Computed values

At the RPBE//rev-vdW-DF2 level, NH2NH adsorbed on Ru(0001) precovered with 9.8 O per nm² (1.02 nm² cell) (remark: the same calculation in rev-vdW-DF2 missed its lab check on clean surfaces) shows a ΔE$_{f}$ [NH$_{3}$(g)/H$_{2}$(g) reference] of 1.25 eV and a ΔE$_{ads}$ relative to the clean surface (positive = weaker adsorption) of 0.16 eV.
According to rev-vdW-DF2, scission of HN(CH$_{3}$)$_{2}$* into CH$_{3}$NHCH$_{2}$* and H* on Si-terminated MnP-type RhSi(011) (cell axes ordered b < a < c) has a carbon-hydrogen distance in the activated complex (bond being broken) of 1.62 Å, a TS imaginary mode frequency with a frozen slab (absolute value) of 916 1/cm, a total net Bader charge of the adsorbed species in the TS geometry of -0.17 e and a zero-point energy correction to the forward activation energy of -0.18 eV.
At the HSE06-D3(BJ)//r2SCAN+rVV10 level, the etch reaction YF3(s) + HI(g) → YF2I(g) + HF(g) of YF$_{3}$ (bulk) (Pnma) (remark: only r2SCAN+rVV10 has a lab check's verdict) shows a ΔE$_{overall}$ per atom removed of 4.42 eV.
At the RPBE//rev-vdW-DF2 level, the reaction cyclo[C(CHC)CHCHCHCH]* → CHCHCHCHCCHC* on Ni(111) shows a transition-state energy relative to the adsorbed reactant of 0.96 eV.
At the HSE06 level, a Ti atom occupying a Si lattice site in sinoite (Si$_{2}$N$_{2}$O) (charge -1, spin 1/2, about C1 symmetry, nucleus: Ti with 1 O at 1.84 Å and 3 N at 1.95 to 1.97 Å, part of the defect and with the most spin) (remark: not checked against measurements) shows a ⁴⁷Ti QCC of 36.8 MHz and a η of 0.63.
According to r²SCAN, Ar migration by the interstitial mechanism in HfO2 (Pca21) (path: the lowest for long-range travel along one line, charge 0) (remark: not checked against measurements) has a migration energy E$_{m}$ at ΔV/V$_{0}$ = -1.5% (hydrostatic) of 1.532 eV, a migration energy E$_{m}$ at ΔV/V$_{0}$ = +1.5% (hydrostatic) of 1.529 eV, a migration energy at +2% biaxial strain in the (001) plane of 1.746 eV, an E$_{m}$ under [100] uniaxial stress at -1% strain of 1.478 eV and an E$_{m}$ under [100] uniaxial stress at +1% strain of 1.611 eV.
According to r²SCAN, an O atom (bonded to 1 In, 1 Ga and 2 Zn at 1.93 to 2.25 Å) in amorphous In-Ga-Zn-O (In:Ga:Zn = 3:1:2) (defect-free, melt-quenched sample 6) (remark: such values missed their lab check; a learned potential made the glass) has a ¹⁷O quadrupolar coupling constant C_Q of 1.57 MHz and a quadrupole asymmetry parameter η of 0.18.
According to r²SCAN, an In atom (neighbours O at 2.04, 2.11, 2.18 and 2.28 Å; H at 1.84 Å; nearest metal Zn at 3.28 Å; 1.84 Å from the defect) at an O vacancy holding one H (charge +1; as H on metal; the missing O was bonded to 2 In, 1 Ga and 1 Zn; nearest metals In at 2.0 Å, In at 2.2 Å, Zn at 2.5 Å, Ga at 2.8 Å and Zn at 3.6 Å) in amorphous In-Ga-Zn oxide (In:Ga:Zn = 5:1:3) (remark: not checked against measurements; a learned potential made the glass; the structure isn't a minimum in HSE06; without the cell's charged background, about 0.2 eV higher per unit of positive charge; with the core hole its sign may differ) has an In 1s binding energy shift without final-state effects, relative to the In average in the defect-free film of 0.25 eV and an initial-state In 1s core-level binding energy shift relative to the same atom in the defect-free structure of 0.38 eV.